Calculated properties

PET-OMat-S (machine-learned potential) run on KGaSb4 (potassium gallium antimonide) (space group Pnma), neutral K vacancy defect, 48-atom cell, from the pure elements finished: defect formation energy = 1.60 eV
MACE-MPA-0 (machine-learned potential) run on intermetallic Fe2Pd5Au (space group Pbam), neutral Pd antisite on the Au site, 32-atom cell, from the pure elements finished: defect formation energy = -0.14 eV
r²SCAN+D3(BJ) run on Cs2Cu3HfF12 (cesium copper hafnium fluoride) (space group R-3m), neutral F self-interstitial, 36-atom cell, from the pure elements (remark: not the ground state; doubtful: it includes the strain energy of another functional's geometry) finished: defect formation energy = -1.14 eV
DFT-HSE06 run on In4GaAs3Sb2 (space group Cm), neutral As interstitial, 30-atom cell, from the pure elements (remark: doubtful: it includes the strain energy of another functional's geometry) finished: defect formation energy = 2.71 eV